Calculated properties

formula; space group; method; mean linear thermal expansion (100 K) [ppm/K]; mean linear thermal expansion (200 K) [ppm/K]; mean linear thermal expansion (300 K) [ppm/K]; mean linear thermal expansion (400 K) [ppm/K]; mean linear thermal expansion (500 K) [ppm/K]; mean linear thermal expansion (700 K) [ppm/K]
In4As3P; P-43m; r²SCAN+rVV10; 1.9; 4.2; 4.9; 5.2; 5.3; 5.4
FeIr3; Pm-3m; r2SCAN; 5.9; 7.8; 8.3; 8.5; 8.6; 8.7